[LDA] PbAs2Nb2O9 (space group I4/mmm): CBM effective mass = 0.44 m_e
[PBE] AsTaCl8 (space group P2): CBM effective mass = 1.95 m_e